Calculated properties

At the ωB97X-D3(BJ) level, the product complex of the gas-phase protolysis Rh(Me-amd)(CO)2 + CH3OH → Rh(CH3O)(CO)2 + HMe-amd (singlet; HMe-amd: N,N'-dimethylacetamidine, Me-amd: N,N'-dimethylacetamidinate) shows a r(Rh–N) of the scissile bond of 2.13 Å, a rhodium-nitrogen bond order from Mayer analysis for the bond that the reaction breaks of 0.34, a r(H–O) of the scissile bond of 1.65 Å, a hydrogen-oxygen bond order from Mayer analysis for the bond that the reaction breaks of 0.16, a r(Rh–O) for the bond made in the reaction of 2.01 Å and a Mayer bond order for the rhodium–oxygen bond established in the course of the reaction of 0.50.
According to ωB97X-D3(BJ), gaseous Rh(NH2)(chd) (name: amido(1,3-cyclohexadiene)rhodium) has a rhodium–nitrogen distance of 1.910 Å, a minimum Rh–C distance between central atom and ligand of 2.050 Å, a center-to-ligand d_max(Rh–C) of 2.120 Å and a N-Rh-chd angle of 156 degrees.
According to ωB97X-D3(BJ), the gas-phase ligand-exchange pathway from Rh(CH₂CHCH₂)₃ + SiH₃N(CH₃)₂ to Rh(CH₂CHCH₂)₂(N(CH₃)₂) + SiH₃CH₂CHCH₂ has a length of the newly formed Rh–N bond in the first product of 1.98 Å, a Rh–N Mayer bond order in the first product (new bond) of 0.66, a Hirshfeld atomic charge of rhodium in product 1 of 0.40 e, an interatomic distance R(Si-C) of the newly created bond in the second product of 1.88 Å, a Mayer bond order between the newly bonded Si and C atoms in the second product of 1.03 and a Hirshfeld (stockholder) charge on the second product's Si atom of 0.31 e.
At the ωB97X-D3(BJ) level, the reaction of RhF₆ with N₂H₄ to form Rh(NH₂NH)F₅ and HF in the gas phase (remark: a species has a lower, rearranged form; a species is a high-lying quartet, not what would really form) shows a length of the newly formed Rh–N bond in the first product of 2.03 Å, a Rh–N Mayer bond order in the first product (new bond) of 0.61 and a Hirshfeld atomic charge of rhodium in product 1 of 0.87 e.
According to ωB97X-D3(BJ), gaseous Rh(NH2)(chd)⁺ (doublet, cation of: amido(1,3-cyclohexadiene)rhodium) has a rhodium–nitrogen distance of 1.878 Å, a minimum Rh–C distance between central atom and ligand of 2.065 Å, a center-to-ligand d_max(Rh–C) of 2.318 Å and a N-Rh-chd angle of 135 degrees.
According to ωB97X-D3(BJ), the protolytic cleavage of a ligand from RhCl(CO)₂ by HN(CH₃)₂ yielding Rh(N(CH₃)₂)(CO)₂ and HCl in the gas phase has a length of the newly formed Rh–N bond in the first product of 1.91 Å, a Rh–N Mayer bond order in the first product (new bond) of 0.80, a Hirshfeld atomic charge of rhodium in product 1 of 0.22 e, an interatomic distance R(H-Cl) of the newly created bond in the second product of 1.28 Å and a Mayer bond order between the newly bonded H and Cl atoms in the second product of 0.99.
At the ωB97X-D3(BJ) level, the transition state of the gas-phase ligand exchange Rh(Me-amd)(CO)2 + BH3 → RhH(CO)2 + BH2N(C(CH3)(NCH3))(CH3) (singlet path, step 2 of 2; Me-amd: N,N'-dimethylacetamidinate) shows a r(Rh–N) of the scissile bond of 2.14 Å, a rhodium-nitrogen bond order from Mayer analysis for the bond that the reaction breaks of 0.30, a r(B–H) of the scissile bond of 2.10 Å, a boron-hydrogen bond order from Mayer analysis for the bond that the reaction breaks of 0.11, a r(Rh–H) for the bond made in the reaction of 1.63 Å and a Mayer bond order for the rhodium–hydrogen bond established in the course of the reaction of 0.74.